Computed values

When Mo2 S4 Se2 W1 (No. 8) is calculated with PBE+D3(BJ) (remark: doubtful), the electron effective mass is 0.57 m_0. We ran DFT-LDA on In2SiGeO7 (Cm) and found that its electron effective mass is 0.31 m_0. When a nanosheet of 1T-hafnium diselenide (No. 164) (layer number N = 1) is calculated with optB88-vdW, the electron effective mass is 0.32 m_0. When S1 Sb4 Se1 Te4 (No. 8) is calculated with DFT-LDA (remark: doubtful: the gap is so narrow that the bands may be inverted), the electron effective mass is 0.26 m_0. When Mo1 O10 Sn2 W1 (No. 6) is calculated with r2SCAN meta-GGA (remark: doubtful), the electron effective mass is 2.20 m_0. We ran DFT-LDA on Ba2SrCaTi4O12 (Imm2) and found that its electron effective mass is 0.58 m_0. When KNaNiF6 (F-43m) is calculated with r2SCAN meta-GGA, the electron effective mass is 2.13 m_0. When Ge1 O16 Si6 Sn1 (No. 5) is calculated with r2SCAN meta-GGA, the electron effective mass is 0.82 m_0. When a nanosheet of Pt1 S1 Se3 Sn1 (No. 6) (4-layer slab) is calculated with r2SCAN+rVV10, the electron effective mass is 0.87 m_0. We ran PBE+D3(BJ) on a nanosheet of Bi1 Sb1 Se1 Te2 and found that its electron effective mass is 0.10 m_0. We ran GGA-PBEsol on Bi1 Fe4 Sb3 V4 (No. 215) (remark: doubtful: the gap is so narrow that the bands may be inverted) and found that its electron effective mass is 0.55 m_0. When Hf2PtNiSn2 (R3m) is calculated with r2SCAN meta-GGA, the electron effective mass is 0.80 m_0. We ran DFT-LDA on a nanosheet of Mo1 S2 Te2 W1 (No. 8) (layer number N = 1) and found that its electron effective mass is 0.45 m_0. When a nanosheet of Bi2 S1 Te2 (No. 166) (3-layer slab) is calculated with PBE+D3(BJ), the electron effective mass is 0.08 m_0. We ran DFT-LDA on a sheet of 3R-MoS2 (R3m) (1 layer) and found that its electron effective mass is 0.43 m_0. We ran r2SCAN+rVV10 on Bi1 Sb1 Te3 (No. 10) (remark: doubtful: the gap is so narrow that the bands may be inverted) and found that its electron effective mass is 0.08 m_0.